Computed values

According to rev-vdW-DF2, H_Mo in the outermost atomic layer of Mo(100) (H sits at the side of the vacancy, whose formation is included) (remark: this method missed its lab check on pure metals; metastable, as the impurity lies lower away from the site) has a substitution energy of H for Mo, H from gaseous ½ H2, Mo returned to solid Mo of -0.09 eV and a solute segregation energy (zero at the corresponding site 4.6 Å deep, negative where this site is more stable) of -3.00 eV.
According to BEEF-vdW on rescaled rev-vdW-DF2 geometries, substitutional Mo on one Al site 5.7 Å below the Al-terminated NiAl(100) surface (remark: the same calculation in rev-vdW-DF2 missed its lab check on pure metals; the clean slab may be magnetic) has a ΔE_sub (Mo from Mo(s), Al to Al(s)) of 2.41 eV.
At the r²SCAN+rVV10 on rescaled rev-vdW-DF2 geometries level, Sc substituting for one Ni atom at a depth of 1.7 Å in Ni/Si-terminated NiSi(111) (axes b < a < c, Sc relaxes off the site) (remark: the same calculation in rev-vdW-DF2 missed its lab check on pure metals; a host atom moved far off its site; metastable, as a structure with a displaced host atom lies lower) shows a formation energy of substitutional Sc on the Ni site, referenced to solid Sc and ferromagnetic solid Ni of 0.49 eV.
According to RPBE on r²SCAN geometries, P_Nb in a-Ni60Nb40 (mean over sites) (remark: not checked against measurements; a learned potential made the glass; only 2 sites gave a value) has an E_sub (vs. bulk P and bulk Nb) of -0.37 eV.
At the r²SCAN+rVV10 on rescaled rev-vdW-DF2 geometries level, a single Mo-for-Ta substitution 0.6 Å deep in the N-terminated ε-TaN(10-11) slab (remark: the same calculation in rev-vdW-DF2 missed its lab check on pure metals) shows a ΔE_sub (Mo from Mo(s), Ta to Ta(s)) of 1.17 eV and a solute segregation energy (zero at the corresponding site 3.7 Å deep, negative where this site is more stable) of -0.97 eV.
At the PBEsol on r²SCAN geometries level, K on Ru's site in amorphous Ru50Ti50 (mean over sites) (remark: not checked against measurements; a learned potential made the glass) shows an E_sub (vs. bulk K and bulk Ru) of 4.81 eV.
According to RPBE on rescaled rev-vdW-DF2 geometries, a single Nb-for-Ni substitution in the outermost atomic layer of the Ni-terminated (100) facet of δ-Ni2Si (axes b < a < c) (remark: the same calculation in rev-vdW-DF2 missed its lab check on pure metals; the clean slab may be magnetic) has a formation energy of substitutional Nb on the Ni site, referenced to solid Nb and ferromagnetic solid Ni of 1.06 eV.
According to r²SCAN+rVV10 on rescaled rev-vdW-DF2 geometries, Rh-substituted Al3Sc(111) (one Al replaced in the terminating Al/Sc plane) (Rh relaxes off the site) (remark: the same calculation in rev-vdW-DF2 missed its lab check on pure metals) has a ΔE_sub (Rh from Rh(s), Al to Al(s)) of -0.70 eV and a solute segregation energy (zero at the corresponding site 4.9 Å deep, negative where this site is more stable) of 0.23 eV.
According to r²SCAN+rVV10 on rescaled rev-vdW-DF2 geometries, the H_Ru defect 3.0 Å below the Ru(10-10) surface (H sits at the side of the vacancy, whose formation is included) (remark: the same calculation in rev-vdW-DF2 missed its lab check on pure metals) has a substitution energy of H for Ru, H from gaseous ½ H2, Ru returned to solid Ru of 2.54 eV and a solute segregation energy (zero at the corresponding site 4.6 Å deep, negative where this site is more stable) of -0.02 eV.
At the RPBE on rescaled rev-vdW-DF2 geometries level, one rhodium atom replacing a host atom 1.7 Å beneath the (100) face of ferromagnetic nickel (remark: the same calculation in rev-vdW-DF2 missed its lab check on pure metals) shows a formation energy of substitutional Rh on the Ni site, referenced to solid Rh and ferromagnetic solid Ni of 0.07 eV and a solute segregation energy (zero at the corresponding site 5.2 Å deep, negative where this site is more stable) of -0.01 eV.
According to rev-vdW-DF2, Ir in place of one Ru atom 4.2 Å below the Al/Ru-terminated RuAl(110) surface (remark: this method missed its lab check on pure metals) has a ΔE_sub (Ir from Ir(s), Ru to Ru(s)) of -0.86 eV.
At the rev-vdW-DF2 level, Br substituted for one Si atom 5.4 Å below the Si-terminated C49-TiSi2(021) surface (axes a < c < b) (remark: this method missed its lab check on pure metals; the real surface would probably be partly covered by its own adatoms) shows an energy to replace one silicon atom with bromine, referred to gaseous HBr less half a molecule of H2 and to solid silicon of 2.74 eV.